Computed values

LDA run on ZrTa3Si2 (Fmm2) finished: near-Fermi-level density of states (DOS, window half-width ≈ 0.2 eV) = 0.603 states/eV per atom
optPBE-vdW run on CaRu2SiGe (I4mm) finished: near-Fermi-level density of states (DOS, window half-width ≈ 0.2 eV) = 0.393 states/eV per atom
r2SCAN+D3(BJ) run on ZrPtS₂Se₂ (#164) finished: minimum optical phonon frequency ω_min at the Γ point (imaginary modes negative) = 27.98 1/cm
PBEsol run on Ru2Al3 (I4/mmm) finished: near-Fermi-level density of states (DOS, window half-width ≈ 0.2 eV) = 0.264 states/eV per atom, Drude ħω_p (rms average over x, y and z) = 4.314 eV, intraband plasma energy for polarisation parallel to the basal plane = 4.842 eV, unscreened plasma frequency along c = 2.993 eV, orientation-averaged ρλ product = 16.78 10⁻¹⁶ Ω m², ρλ perpendicular to the c-axis = 13.69 10⁻¹⁶ Ω m²
PET-OMat-S (machine-learned potential) run on Mg₂CoZn₃ (#166) finished: GH = 44.91 GPa, VRH-averaged elastic modulus E = 113.2 GPa, c11 = 134.8 GPa, c12 = 54.02 GPa, c13 = 44.06 GPa, c33 = 157.5 GPa
PBEsol run on Ta₂W₄Mo (#166), +1.6% [0001] uniaxial strain finished: near-Fermi-level density of states (DOS, window half-width ≈ 0.2 eV) = 0.382 states/eV per atom, E_strain = 3.602 meV atom⁻¹, uniaxial stress σ (positive in tension) = 4.169 GPa
PBEsol run on W₂PtPd₃ (#25) finished: minimum optical phonon frequency ω_min at the Γ point (imaginary modes negative) = 79.61 1/cm, electron-phonon coupling strength λ = 0.380, average distance an electron travels between collisions at room temperature = 6.403 nm
PET-OMAD-S+D3(BJ) (machine-learned potential) run on CuC₄N₃ (#46) (remark: doubtful: it relaxed to a cell whose proportions differ from the given one's by over 8%) finished: heat of formation = 0.5 eV per atom